DFT results

compound, symmetry, system, functional, remark, result
BaSrCoWO6, F-43m, "neutral Sr-site vacancy, 40-atom supercell, referenced to the pure elements", N12, not the ground state; doubtful: it includes the strain energy of another functional's geometry, E_f 6.62 eV
CuSnSb2, I-42d, -, PET-OMAD-S (machine-learned potential), -, volume per atom 29.0 Å^3/atom
HfTiSi4, Pmma, -, DFT-PBEsol, -, ΔEf -0.66 eV/atom
Cu5Sb, -, "(010)-cut slab, with a thickness of about 8 Å", DFT-HSE06, -, calculated bandgap energy 0.00 eV
MoFeGa, P-62m, -, DFT-r2SCAN, -, DOS within ~0.4 eV of EF 0.527 states/eV per atom
YPd2Sn, -, "(110)-cut slab, with a thickness of about 7 Å", DFT-HSE06, -, DOS within ~0.2 eV of EF 0.293 states/eV per atom
Ba2AuCu, Amm2, -, r2SCAN+D3(BJ)-ATM, -, DOS within ~0.2 eV of EF 0.719 states/eV per atom; mean Fermi velocity ⟨vF⟩ 4.314 10⁵ m/s
trirutile Ta2VO6(100), -, 7.1 Å thick film, DFT-PBEsol, not the ground state, magnetic moment 0.26 Bohr magnetons per atom
Y4Zn3In, R-3m, "Al-for-In substitution, sublattice concentration 1/4", DFT-r2SCAN, -, DOS within ~0.4 eV of EF 0.693 states/eV per atom
Fe3Co2NiGe3, Amm2, -, DFT-r2SCAN, -, calculated bandgap energy 0.00 eV
Ca2PdPt5Al4, Cmmm, -, PBEsol+DMFT, -, largest persistent d-electron local moment in the paramagnet 0.000 μB; largest instantaneous d-shell magnetic moment 0.653 μB; quasiparticle mass enhancement factor m*/mb 1.001
KV3O8, P2_1/m, "Ba-for-K substitution, sublattice concentration 1/4", r2SCAN+D3(BJ), -, energy of substitution -3.32 eV
BaCuAsS4, I-4, "neutral As vacancy, 28-atom cell", M11, doubtful, calculated largest eigenvalue gap in the neighborhood of the Fermi level 5.291 eV
Rb2NaIrCl6(11-20), P-3m1, 10.5 Å thick film, HSEsol, -, calculated bandgap energy 3.28 eV
TiMo2, -, "(110)-cut slab, approx. thickness 11 Å, Nb instead of the outermost Ti", DFT-PBEsol, -, WF 4.61 eV
Sn2Ge3SeTe4, Cm, "neutral Ge-site vacancy (site 3 of 3), 30-atom supercell, referenced to the pure elements", rVV10, -, E_f 0.79 eV